First-principles data

Within PBE0-D3(BJ), the gas-phase reaction Co(acac)(CO)2 + H2 → CoH(CO)2 + Hacac (acac: acetylacetonato) (remark: not checked against measurements; a ground state's spin is unsure) is found to have a reaction enthalpy at 298 K of 157.1 kJ/mol and a reaction entropy at 298 K and 1 bar of 75 J/(mol K).